[transition-state theory on r2SCAN+rVV10] amorphous Si3N4 with 4.3 NH2 and 4.3 NH per 100 Å² of surface, reaction [C2H3O2]* + Ru(C6H6)(chd) → [C2H3O2]Ru(C6H6)* + chd (Ru(C6H6)(chd) = (benzene)(1,3-cyclohexadiene)ruthenium) at a full inhibitor layer of acetic acid (bound by AcOH + NH2* → C2H3O2* + NH3; 4.3 per nm²), less one molecule per cell,, lateral cell area 1.16 nm², under 10 Pa of gas (remark: not checked against measurements; from a constrained structure, not a true saddle; its edge-sharing tetrahedra may be unusually reactive; one patch of a glass that a learned potential made; the slab has a lower form; the true top may be higher; with estimated vibrations): log10 of the attempt frequency for reaction from the adsorbed state in s⁻¹ at 250 °C = 13.3, base-10 logarithm of the unimolecular rate constant from the adsorbed state in s⁻¹ at 250 °C = -15.2
[transition-state theory on r2SCAN+rVV10] clean W(110) surface, reaction [C3H7O]* + HfCl4 → Cl* + [C3H7O]HfCl3 at a full inhibitor layer of isopropanol (bound by iPrOH → C3H7O* + ½ H2; 4.0 per nm²), lateral cell area 1.48 nm², under 10 Pa of gas (remark: not checked against measurements; a higher saddle may lie on the way; an unconfirmed saddle; with estimated vibrations): log10 of the attempt frequency for reaction from the adsorbed state in s⁻¹ at 250 °C = 11.8, base-10 logarithm of the unimolecular rate constant from the adsorbed state in s⁻¹ at 250 °C = -0.4
[transition-state theory on r2SCAN+rVV10] methylated a-SiO2 (SiOCH model) with 2.8 Si-CH3 and 1.4 OH per nm², reaction O-H* + Ru(EtCp)(NC4H4) → O-Ru(NC4H4)* + EtCpH (Ru(EtCp)(NC4H4) = (ethylcyclopentadienyl)(pyrrolyl)ruthenium), lateral cell area 1.45 nm², under 10 Pa of gas (remark: this method missed its lab check on sticking probabilities; a lower path may exist; one patch of a glass that a learned potential made; the slab may have a lower form; with estimated vibrations): log10 of the attempt frequency for reaction from the adsorbed state in s⁻¹ at 250 °C = 12.3, base-10 logarithm of the unimolecular rate constant from the adsorbed state in s⁻¹ at 250 °C = -10.7
[transition-state theory on r2SCAN+rVV10] OH-terminated amorphous HfO2 (6.7 OH nm⁻²), reaction O-H* + HfI4 → O-HfI3* + HI at a full inhibitor layer of aniline (bound by aniline + OH* → C6H6N* + H2O; 4.2 per nm²), lateral cell area 1.19 nm², under 10 Pa of gas (remark: not checked against measurements; a higher saddle may lie on the way; one patch of a glass that a learned potential made; with estimated vibrations): log10 of the attempt frequency for reaction from the adsorbed state in s⁻¹ at 250 °C = 12.0, base-10 logarithm of the unimolecular rate constant from the adsorbed state in s⁻¹ at 250 °C = -13.0
[transition-state theory on r2SCAN+rVV10] clean Mo(110) surface, reaction Ru(tmm)(CO)3 → C7H5O3Ru* + H* (by C-H scission; Ru(tmm)(CO)3 = tricarbonyl(trimethylenemethane)ruthenium) at a full inhibitor layer of butylphosphonic acid (bound by BuPO3H2 → PC4H10O3* + ½ H2; 5.9 per nm²), less one molecule per cell,, lateral cell area 1.54 nm², under 10 Pa of gas (remark: not checked against measurements; from a constrained structure, not a true saddle; the inhibitors move aside, over an unknown barrier; the reference layer relaxed to a lower form; with estimated vibrations): log10 of the attempt frequency for reaction from the adsorbed state in s⁻¹ at 250 °C = 10.6, base-10 logarithm of the unimolecular rate constant from the adsorbed state in s⁻¹ at 250 °C = -40.8
[transition-state theory on r2SCAN+rVV10] clean Ru(0001) surface, reaction Hf(NMe2)4 → Hf(NMe2)3* + NMe2* (Hf(NMe2)4 = tetrakis(dimethylamido)hafnium) at a full inhibitor layer of thiophene (bound by thiophene → C4H4S*; 2.5 per nm²), lateral cell area 1.57 nm², under 10 Pa of gas (remark: not checked against measurements; from a constrained structure, not a true saddle; with estimated vibrations): log10 of the attempt frequency for reaction from the adsorbed state in s⁻¹ at 250 °C = 13.1, base-10 logarithm of the unimolecular rate constant from the adsorbed state in s⁻¹ at 250 °C = -13.0
[transition-state theory on r2SCAN+rVV10] Si0.5Ge0.5(100)-2×1 surface with one hydrogen atom bonded to each end of every dimer, reaction Ge2H6 → GeH3* + GeH3* (opening one of the surface's Si-Ge bonds), lateral cell area 1.22 nm², under 10 Pa of gas (remark: this method missed its lab check on sticking probabilities; a lower path may exist; one random arrangement of the alloy; with estimated vibrations): log10 of the attempt frequency for reaction from the adsorbed state in s⁻¹ at 250 °C = 12.4, base-10 logarithm of the unimolecular rate constant from the adsorbed state in s⁻¹ at 250 °C = -10.9
[transition-state theory on r2SCAN+rVV10] O-terminated TiN(111) with 1 ML O on the sites of the next N layer and H on 1/3 of the O atoms, reaction O-H* + RuCpEt(CO)2 → O-Ru(C5H5)(CO)2* + C2H6 (RuCpEt(CO)2 = dicarbonyl(cyclopentadienyl)(ethyl)ruthenium), lateral cell area 0.93 nm², under 10 Pa of gas (remark: this method missed its lab check on sticking probabilities; with estimated vibrations): log10 of the attempt frequency for reaction from the adsorbed state in s⁻¹ at 250 °C = 11.7, base-10 logarithm of the unimolecular rate constant from the adsorbed state in s⁻¹ at 250 °C = -14.3
[transition-state theory on r2SCAN+rVV10] Si(100)-(2×1), with one H on each dimer atom, reaction Si-H* + Ge2H6 → Si-GeH3* + GeH4, 1.18 nm² cell, gas at 10 Pa (remark: this method missed its lab check on sticking probabilities; with estimated vibrations): log10 of the attempt frequency for reaction from the adsorbed state in s⁻¹ at 250 °C = 12.7, base-10 logarithm of the unimolecular rate constant from the adsorbed state in s⁻¹ at 250 °C = -9.6
[transition-state theory on r2SCAN+rVV10] OH-terminated amorphous Al2O3 (7.2 OH nm⁻²), reaction MoCl5 → MoCl4* + Cl* at a full inhibitor layer of benzotriazole (bound by benzotriazole + OH* → C6H4N3* + H2O; 3.6 per nm²), lateral cell area 1.11 nm², under 10 Pa of gas (remark: not checked against measurements; a structure isn't fully relaxed; from a constrained structure, not a true saddle; one patch of a glass that a learned potential made; the slab has a lower form; the top may be a constrained point on the way into the layer; with estimated vibrations): log10 of the attempt frequency for reaction from the adsorbed state in s⁻¹ at 400 °C = 10.3, base-10 logarithm of the unimolecular rate constant from the adsorbed state in s⁻¹ at 400 °C = -16.9
[transition-state theory on r2SCAN+rVV10] bare C54 TiSi2(001) surface, reaction [C4H9S]* + Hf(NMe2)4 → NMe2* + [C4H9S]Hf(NMe2)3 (Hf(NMe2)4 = tetrakis(dimethylamido)hafnium) at a full inhibitor layer of butanethiol (bound by BuSH → C4H9S* + H*; 5.1 per nm²), lateral cell area 1.57 nm², under 10 Pa of gas (remark: not checked against measurements; from a constrained structure, not a true saddle; the slab has a lower form; with estimated vibrations): log10 of the attempt frequency for reaction from the adsorbed state in s⁻¹ at 250 °C = 8.1, base-10 logarithm of the unimolecular rate constant from the adsorbed state in s⁻¹ at 250 °C = -34.1